[DFT (PBEsol)] YLu₃Sb₂Te₂ (space group Cm) (remark: without LO-TO splitting): maximum zone-center phonon frequency (no LO-TO splitting) = 175 cm-1
[DFT (PBEsol)] Fe₂CoNiPd₄P₄ (space group I4̄2m), +4.5% shear, axes [100] and [001] (remark: without LO-TO splitting): maximum zone-center phonon frequency (no LO-TO splitting) = 462 cm-1
[DFT-LDA] Sc-Rh-Cu compound ScRhCu₂ (space group P4/mmm) (remark: without LO-TO splitting): maximum zone-center phonon frequency (no LO-TO splitting) = 270 cm-1
[r2SCAN meta-GGA] Sn4SSe3 (space group R-3m) (remark: without LO-TO splitting): maximum zone-center phonon frequency (no LO-TO splitting) = 200 cm-1
[r2SCAN meta-GGA] LaLuO3 (space group Pnma), +1% uniaxial strain along [100] (remark: without LO-TO splitting): maximum zone-center phonon frequency (no LO-TO splitting) = 628 cm-1
[HSE06 hybrid DFT] NaHS (space group P2₁/m) (remark: without LO-TO splitting): maximum zone-center phonon frequency (no LO-TO splitting) = 2663 cm-1
[HSE06+D3] Zn2Al2Se5 (space group P-3m1) (remark: without LO-TO splitting): maximum zone-center phonon frequency (no LO-TO splitting) = 480 cm-1
[DFT (PBEsol)] lanthanum nickel oxide (LaNiO₄) (space group P1̄), +1% strain applied along the [001] axis (remark: without LO-TO splitting): maximum zone-center phonon frequency (no LO-TO splitting) = 894 cm-1
[r2SCAN meta-GGA] CsGaNH (space group P3m1) (remark: without LO-TO splitting): maximum zone-center phonon frequency (no LO-TO splitting) = 1628 cm-1
[DFT (PBEsol)] WO3 (space group P-421m), -2.25% biaxial strain in the (100) plane (remark: without LO-TO splitting): maximum zone-center phonon frequency (no LO-TO splitting) = 1035 cm-1
[r2SCAN meta-GGA] In2Ga2PAs3 (space group P3m1), at 6 GPa (remark: without LO-TO splitting): maximum zone-center phonon frequency (no LO-TO splitting) = 358 cm-1
[MACE-MPA-0 (machine-learned potential)] LiYPtSi (space group F-43m) (remark: without LO-TO splitting): maximum zone-center phonon frequency (no LO-TO splitting) = 399 cm-1